Computed values

[DFT-HSE06] orthorhombic VAlO4 (Imma, orthorhombic): calculated Eg = 2.59 eV